Simulation summary

Compound  Symmetry  Case  Functional  Remark  Energy per atom referenced to the Cm atomic arrangement [meV per atom]
Al2PAs  #9  -  DFT (PBE)  doubtful: it includes the strain energy of another functional's geometry  -0.007
ZnCd3S3Se  #1  ordered P1 structure with 42% unlike-atom pairs  Stillinger-Weber (force field)  -  -3.514
SnGe3Se4  Pm  -  vdW-DF-cx  -  -0.091
Nb4As3P  #1  ordered P1 structure with 44% unlike-atom pairs  DFT (r2SCAN)  -  2.368
Pt2SeTe3  Pm  -  WC  doubtful: it includes the strain energy of another functional's geometry  -1.160
magnesium zinc oxide Mg4Zn3O7  #12  ordered C2/m structure with 43% unlike-atom pairs  PBE+D3  doubtful: it includes the strain energy of another functional's geometry  1.544
Ge2BiSbTe5  #1  ordered P1 structure with 44% unlike-atom pairs  PBE0  doubtful: it includes the strain energy of another functional's geometry  -10.22
NbWCN  Pmm2  -  SevenNet-l3i5 (machine-learned potential)  -  3.530
W2Se3S  R3m  -  r²SCAN+D3(BJ)  -  -0.336
Zn4Te3S  #9  ordered P1 structure with 42% unlike-atom pairs  PBE+D3(BJ)  doubtful: it includes the strain energy of another functional's geometry  -4.278
magnesium zinc oxide MgZnO2  #31  -  PET-OMat-S (machine-learned potential)  -  0.913
chromium molybdenum nitride CrMoN2  #164  ordered P-3m1 structure with 62% unlike-atom pairs  DFT (r2SCAN)  doubtful: it includes the strain energy of another functional's geometry  4.141